Calculated properties

At the r²SCAN level, Ba2NdRuO6 (space group Fm-3m, #225) shows a 5p-projected electron count per Ba site in the occupied bands of 5.9, a centre of gravity of the occupied Ba 5p states with respect to the top of the valence band of -11.73 eV, a 5d-projected electron count per Nd site in the occupied bands of 1.5, a centre of gravity of the occupied Nd 5d states with respect to the top of the valence band of -3.12 eV, a 4d-projected electron count per Ru site in the occupied bands of 5.5 and a centre of gravity of the occupied Ru 4d states with respect to the top of the valence band of -4.16 eV.
According to r²SCAN, NaSr4Sb3O12 (space group P21/c) has a stiffness matrix element C11 of 215 GPa, a stiffness matrix element C12 of 77.6 GPa, a stiffness matrix element C13 of 77.5 GPa, a stiffness matrix element C22 of 221 GPa, a stiffness matrix element C23 of 80.3 GPa and a stiffness matrix element C33 of 215 GPa.
According to HSE06, CH5N5O (space group Fdd2, #43) has a calculated smallest valence-to-conduction band separation at the same k-point of 5.16 eV and a calculated energy gap including spin-orbit interaction of 5.16 eV.
According to r2SCAN+rVV10, SrSe2 (space group Pnma, #62) has an electric field gradient (EFG) V_zz at strontium nuclei of -1.81 ×10²¹ V/m², a η of the EFG at Sr of 0.37, a Sr quadrupolar coupling constant C_Q (absolute value) of 13.3 MHz and a highest Sr NQR frequency of 2.20 MHz.
At the r2SCAN+U level, Rb4CuCo2O7 (space group P-1) shows an effective mass of electrons of 39.00 m_e.
According to r²SCAN, LaIn2 (space group Imma, #74) has a DOS(E_F) of 0.43 per eV per atom.
At the r²SCAN level, Ta2RhCu (space group P4mm, #99) shows a shear modulus of 58.1 GPa, an E of 161 GPa, a Poisson coefficient of 0.38, a ρ of 14.2 g/cm^3, a B of 226 GPa and a universal anisotropic index of 6.2.
According to r2SCAN+rVV10, BaAg2ZrS4 (space group I222, #23) has an E_f of -1.32 eV atom⁻¹.